DFT results

IrSbTe [Pca21] / HSE06 / calculated bandgap 1.10 eV
(101) Y₃ScAg₂ surface [P4/mmm, no. 123], film 13.6 angstroms in thickness / HSE06 / calculated bandgap 0.00 eV
(10-11) Ti₂Ta surface [P6/mmm, no. 191], film 4.5 angstroms in thickness / r²SCAN / calculated bandgap 0.00 eV
(10-10) wurtzite cadmium monoxide surface, film 12.6 angstroms in thickness / HSE06 / calculated bandgap 1.28 eV [lab value: bulk CdO (Fm-3m): optical gap = 2.1 eV (mostly optical data, may exceed electronic gap)]
ScPO3 [R3m] / WC / calculated bandgap 3.74 eV
(10-10) Mg₃Y₃PtPd₂ surface [P-62m, no. 189], film 19.0 angstroms in thickness / HSE06 / calculated bandgap 0.00 eV
PdAuIn₂, (110) surface slab, ~12 Å thick, outermost In replaced by Cu / HISS / calculated bandgap 0.00 eV
zirconium tungstate [P-3m1, no. 164] / HSE06+D3 / calculated bandgap 5.05 eV [lab value: ZrW2O8 (P213): band gap = 4.0 eV (powder)]
(001) Au₂Cu surface [I4/mmm, no. 139], film 21.9 angstroms in thickness / AM05 / calculated bandgap 0.00 eV
Ir3Cu4Al3 [P2/m], (100) surface, 11.3 Å film / PBEsol / calculated bandgap 0.00 eV
InGa₂YSc₂N₆ [Amm2, no. 38] / HSE06 / calculated bandgap 1.00 eV
Ba₃P₂O₂Se₆ [P-3m1, no. 164] / LDA / calculated bandgap 0.92 eV
HgZn₄S₃Se₂ [Imm2, no. 44] / HSE06 / calculated bandgap 1.99 eV
MnNi2Al3, (110) film, about 8 Å thick, with Zn for the outermost Al / HSE06 / calculated bandgap 0.00 eV
MoAl [Fd-3m, no. 227] / TM / calculated bandgap 0.00 eV
(010) NiCu₅Al₄ surface [Cm, no. 8], film 8.1 angstroms in thickness / PBEsol / calculated bandgap 0.00 eV